Calculated properties

GdVO4 (I41/amd) | vdW-DF3-opt2 | lattice constant a: 7.214 Å | lattice constant c: 6.344 Å [experimental value: a = 7.211, c = 6.35 Å (zircon type, X-ray diffraction)]